transition-state theory on CCSD(T)//PBE0-D3(BJ) with Lindemann falloff gives the gas-phase reaction Sc(Me-amd)Cp2 → Sc(CH3)Cp2 + CH3NCNCH3 (Me-amd: N,N'-dimethylacetamidinate) (remark: the same calculation in ωB97M-V missed its lab check on main-group rates; the saddle lies below the separated products; a bond opens before this saddle, over an unknown barrier) a log10 of the upper limit to the rate constant in s⁻¹ at 300 °C in 100 Pa of N2 of -9.6.

rev-vdW-DF2 gives adsorbed SiF2I2 on the Si-terminated (011) surface of MnP-type RhSi (axis convention b < a < c) a shortest I–Si bond length between adsorbate and surface of 3.13 Å, a shortest I–Rh bond length between adsorbate and surface of 2.90 Å, a F–Si bond length in the adsorbate of 1.59 Å and a r_max(Si–I), adsorbate-internal bonds of 2.48 Å.

PBEsol on r²SCAN geometries gives Ge_In at the (0001) I1 stacking fault in InN (P6_3mc, no. 186) (charge +1) (remark: not checked against measurements) a dopant segregation energy at the site closest to the fault plane, taken from the side of the polar fault with the lower dopant energy, negative values meaning segregation is favored of 0.030 eV and a minimum segregation energy over sites near the planar fault, for the side of the polar fault on which the defect has the lower energy, negative if bound to the fault of 0.004 eV.

r²SCAN with half a core hole predicts that an O atom (neighbours Ga at 1.84 Å (which has 4 O), Ga at 2.01 Å (5 O), In at 2.08 Å (6 O); 2.77 Å from the defect) at an O vacancy (charge +2; the missing O was bonded to 2 In and 1 Ga; nearest metals In at 2.1 Å, In at 2.4 Å, Ga at 2.6 Å, Ga at 3.6 Å and In at 3.7 Å) in amorphous ternary oxide containing indium and gallium in a mole ratio of 1 to 1 (remark: such values missed their lab check; a learned potential made the glass; includes a lasting rearrangement of the glass) has an O K-edge absorption onset shift relative to the same atom without the defect of -0.65 eV and an O K-edge absorption centroid shift relative to the same atom without the defect of -0.18 eV.

r²SCAN+rVV10 predicts that the etch step *MoOF + *F → MoOF2(g) (the Mo is an adatom, and takes F from the terrace) on Mo(110) with 8.0×10¹⁴ cm⁻² F adsorbed on the terrace (1.12 nm² cell) (remark: other bonds change too) has a ZPE correction to Ea of -0.03 eV.

r²SCAN+rVV10 predicts that the reaction P=O + NH3 → P(NH2)-OH of one molecule with one P=O bond in borophosphosilicate glass (Si28B6P4O75, B:P:Si = 3:2:14) (at one 1.45 Å bond picked for a low transition state, with the attacked P bonded to O at 1.45, O at 1.56, O at 1.57 and O at 1.58 Å, and the double bond's O to P at 1.45 Å, the 1st of 2 such) (remark: barely checked against measurements; the glass is a bond-switching model; probably about 0.2 eV too low, to judge by coupled cluster on molecules) has an energy of the activated complex relative to the free gas and the bare glass of 0.92 eV and an activation energy relative to the molecule's lowest-energy state next to the bond of 1.49 eV.

binary-encounter-Bethe (BEB) theory on Hartree-Fock orbitals with an ωB97M-V threshold predicts that gaseous TaMe3 (name: trimethyltantalum) (remark: not checked against measurements; Hartree-Fock's electronic state may differ from DFT's; a ground state's spin is unsure; spin-contaminated) has a total electron-impact ionization cross section at 8 eV of 0.596 Å², a total electron-impact ionization cross section at 10 eV of 1.31 Å², a total electron-impact ionization cross section at 12 eV of 2.16 Å², a total electron-impact ionization cross section at 15 eV of 3.81 Å², a total electron-impact ionization cross section at 20 eV of 7.42 Å² and a total electron-impact ionization cross section at 30 eV of 11.9 Å².

DFT-PBEsol predicts that (Y + F)-doped rutile TiO2 (16-f.u. cell, 1 Ti replaced with Y, 1 O replaced with F) (lowest arrangement found, stress-free, space group Cm, the ideal rutile cell's axes a ≤ b, single domain at 0 K and fixed strain) (remark: the same calculation in r2SCAN+rVV10 missed its lab check; the rutile cell can't hold a distortion that may lower it; a very soft mode makes the permittivity uncertain along one axis; functionals disagree on how polar it is; the cell is polar, so this may be a frozen ferroelectric's response; undoped rutile TiO2 comes out much too soft) has a lowest principal static dielectric constant of 183, a median eigenvalue of the static permittivity tensor εs of 428 and a static dielectric constant εs (largest principal component) of 1080.

B2GP-PLYP-D3(BJ)//ωB97X-D3(BJ) predicts that gaseous SiF3O (name: trifluorosiloxy radical) has an adiabatic ionization potential of 12.61 eV.

HSE06 + transition-state theory with r²SCAN prefactors gives interstitial H in amorphous In-Ga oxide (In:Ga = 2:1) (180-atom sample no. 4) (remark: a learned potential made the glass; the activation energy is too high, to judge by measurements) an activation energy of the defect's diffusivity at charge +1, 100 to 400 °C of 1.20 eV and a base-10 logarithm of the diffusivity prefactor D0 in cm²/s in the +1 charge state, 100–400 °C of -1.9.

DFT-PBEsol gives wurtzite GaN with 25% In on the cation sublattice (stress-free, one quasi-random Ga36In12N48 cell) (remark: the same calculation in r2SCAN+rVV10 missed its lab check) an ε∞ perpendicular to c of 6.56 and an ε∞ (E ∥ c) of 6.77.

HSE06-D3(BJ)//r²SCAN+rVV10 with a CCSD(T) cluster correction gives the etch step (*O)SiF3 + H2(g) → *OH + SiHF3(g) (H2 breaking the last Si-O back bond; once the site has reacted with 2 HF) on α-cristobalite SiO2(101) surface with 4.9 single silanols/nm² (1.63 nm² cell) (remark: r2SCAN+rVV10 missed its lab check on barriers) an activation energy Ea with respect to the adsorbed reactant state of 2.59 eV, a transition state energy ETS referenced to the free reactants of 2.51 eV, a reverse activation energy relative to the adsorbed products of 1.51 eV and an overall Ea (max. rise from any state to a later one, incl. desorption) of 2.59 eV.

PBEsol ΔSCF on r²SCAN+rVV10 geometries predicts that a C atom (in C12H31N4W; bonded to 3 H and N; 0.9 Å above the adsorbate-free surface's top heavy atom) of reacted W(NtBu)2(NMe2)2 (turned into C12H31N4W (with H from the slab, on O)) on Al2O3 (amorphous, 7.2 surface OH per nm²) (coverage 0.45 per nm²) (remark: its lab check passed, but had no case like this; one small patch, and a learned potential made the glass; the surface is metastable, as it has a lower form; other products may be lower) has a C 1s binding energy (referenced to the vacuum level of the adsorbate-free surface, calibrated to one measured line) of 291.41 eV.

DFT-HSE06 gives the Si dangling bond with one Ge, one O and one Si neighbour near the interface of HfO2/SiO2 on (001)-oriented Si0.5Ge0.5 strained to Si (0.6 Å into the Si0.5Ge0.5 from interface 1, the upper (001) face of Si0.5Ge0.5 against SiO2) (remark: one site in one model; this method missed its lab check) an isotropic Si-29 hyperfine coupling constant of the atom with the largest spin density, charge state 0 of -494.7 MHz.

PBEsol + defect scattering theory gives a substitutional Cl impurity at the Al site in ZrAl3 (I4/mmm, no. 139) (the 4d Al site, D023 structure) (remark: not checked against measurements) an isotropic average of the dilute-limit defect resistivity per at.% of 38.0 μΩ cm per at.%.

r²SCAN+rVV10 gives wurtzite GaN with Ca on 8.33% of the cation sites and Hf on 8.33% of the cation sites (stress-free, one quasi-random Ga40Ca4Hf4N48 cell) an average Born effective charge of N perpendicular to the c axis of -2.70 e and a mean Z*zz of N (z ∥ c) of -2.87 e.

RPBE//r²SCAN+rVV10 gives the etch step (*Si)SiF3 + HF(g) + H2O(g) → *SiH + H2O(g) + SiF4(g) (HF breaking the last Si-Si back bond, with H2O as the proton's relay; once the site has reacted with 2 HF) on H-terminated Si0.5Ge0.5(100)-(2×1) with one H per dimer atom (at the Si that starts bonded to F at 1.58, F at 1.59, F at 1.59 and Si at 2.33 Å, whose 2.33 Å bond breaks, 1.22 nm² cell) (remark: not checked against measurements; may include the relief of strain in an etched pit; one random arrangement of the alloy) a relative energy of the separated products (separated reactants = 0) of -1.72 eV, an energy of the adsorbed products relative to the separated reactants of -1.50 eV and an E(both gaseous products desorbed) − E(both adsorbed) of -0.22 eV.

HSE06-D3(BJ)//r²SCAN+rVV10 predicts that the reaction PH2C(CH3)3(g) → PHC(CH3)3* + H* (dissociative adsorption) at the two atoms of one dimer (bare Ge and bare Ge) on otherwise H-saturated Ge(001)(2×1) (2.56 nm² cell) (remark: not checked against measurements) has a reactant adsorption energy (negative if bound) of -1.66 eV and a ΔE_rxn from the separated reactants to the product of -2.03 eV.

ωB97M-V//r²SCAN+rVV10 gives (3-aminopropyl)triethoxysilane adsorbed on hydroxylated monoclinic HfO2(-111), with 2.3 terminal OH and 2.3 bridging OH per nm² (coverage 0.76 per nm², intact) (remark: not checked against measurements; partly dissociated, with a bond stretched by over 18%; a bond of the surface opens) a binding energy to the surface (negative if bound) of -2.98 eV.

RPBE//rev-vdW-DF2 gives SiH2F2(a) → SiHF2(a) + H(a) on the Si-terminated (10-12) face of TaSi2 (remark: not checked against measurements) an energy of reaction with all species adsorbed separately of -0.18 eV.

PBE0-D3(BJ)/SMD//B3LYP-D4 with 12 explicit outer waters predicts that the reaction of [Hf(C2O4)(OH)2(H2O)3] with C2H2O4 in water to give [Hf(C2O4)2(H2O)4] and H2O (ligand, in any protonation state: oxalate) (remark: not checked against measurements, and ωB97M-V/SMD's mean absolute error on binding constants is 1.8 log units) has a logarithm of the equilibrium constant (log_10 K) at 25 °C of 11.0.

PBE0-D3(BJ)/SMD//B3LYP-D4 gives the wet-etch step in which aqueous HF2⁻ breaks the Si-Ge bond of the SiGe cluster model SiH(GeH3)F-GeH3 (3 further explicit waters, etchant at 1 mol/L, associative path) (remark: this method missed its lab check; no saddle was found, so a constrained structure stands in for it) an activation free energy from the separated reactants to the first transition state (Si–F bond formation) at 25 °C of 37.9 kJ/mol and a G_rel(TS2) at 25 °C (Si–Ge bond rupture, isolated reactants = 0) of 63.0 kJ/mol.

HSE06 (relaxed in HSE06) gives V_O + 1H defect complex in a-InGaZnO4 (270 K/ps quench) (mean over sites) (remark: a learned potential made the glass; not checked against measurements; in r2SCAN it would probably ionise first at some sites) a lowest elementary-step barrier for H leaving a metal to become a hydroxyl, charge +1 of 1.34 eV and a smallest activation energy for an elementary H jump between metal cations, charge state +1 of 1.46 eV.

r²SCAN+rVV10 gives HfCl4 adsorbed on a full inhibitor layer of 3-hexyne (bound by hexyne → C6H9* + ½ H2; 3.4 per nm²), less one molecule per cell, on bare W(110) (1.48 nm² cell) (remark: not checked against measurements) a molecular E_ads, negative for exothermic adsorption of -0.62 eV.